Task: estimate the r²SCAN+rVV10 result for the (100) surface of Zr3TiO in Pm-3m.
Answer: E_surf 1.84 J/m²

Task: estimate the r²SCAN result for Ir8Na9O24 in R-3, no. 148 (remark: the magnetic order is undecided).
Answer: magnetization M 0.00 Bohr magnetons per atom

Q: What does r²SCAN give for ReTiN3 in Cmcm, no. 63?
A: The average volume per atom is 9.9 Å^3/atom.

Task: estimate the HSE result for Ca3BiBO3 in P63/mmc.
Answer: theoretical E_g 2.56 eV